First-principles data

We ran r²SCAN on Ir replacing Sn in Cu$_{3}$Sn [P6$_{3}$/mmc] (sublattice concentration 1/6) (remark: doubtful) and found that its substitution energy E$_{sub}$ is 0.65 eV.
When a neutral O interstitial in Ta4Al2CN [P-3m1] (32-atom cell, from the pure elements) is calculated with HSE (remark: doubtful: it includes the strain energy of another functional's geometry), the energy of formation is -2.13 eV.